First-principles data

crystal	space group	case	method	remark	²⁹Si isotropic hf coupling (A$_{xx}$ + A$_{yy}$ + A$_{zz}$)/3 [MHz]	anisotropic ²⁹Si hyperfine constant b (A∥ = a + 2b) [MHz]
diamond cubic Si	Fd$\bar{3}$m, #227	Ta interstitial (Ta$_\text{i}$), charge +1, spin 1, about C3v symmetry, nucleus: Si with 4 Si at 2.33 to 2.44 Å and 1 Ta at 2.49 Å, 2.49 Å from the atom with the most spin, mean of 3 alike	r2SCAN on HSE06 geometries	the ground state is unsure; sensitive to the k-mesh; the isotropic part lacks core polarization	9.16	0.93
4H-SiC	-	pair made of a N interstitial and a N interstitial (N$_\text{i}$–N$_\text{i}$), 4H polytype, charge -1, spin 1/2, about C1 symmetry, nucleus: Si with 4 C at 1.90 to 1.99 Å and 1 N at 1.97 Å, 1.97 Å from the atom with the most spin	r2SCAN on HSE06 geometries	this charge is never the stable one; the isotropic part lacks core polarization	17.3	-2.17
β-Si$_3$N$_4$	P6$_3$/m, #176	C interstitial (C$_\text{i}$), charge -1, spin 1/2, about Cs symmetry, nucleus: Si with 4 N at 1.73 to 1.74 Å, 4.8 Å from the atom with the most spin, mean of 2 alike	r2SCAN on HSE06 geometries	the isotropic part lacks core polarization	-3.17	-0.28
α-quartz SiO$_2$	P3$_2$21, #154	pair made of an O interstitial and Sn on the Si site (O$_\text{i}$–Sn$_\text{Si}$), charge +2, spin 1, about C1 symmetry, nucleus: Si with 4 O at 1.56 to 1.92 Å, 2.77 Å from the atom with the most spin	r2SCAN on HSE06 geometries	the isotropic part lacks core polarization	-10.1	-2.62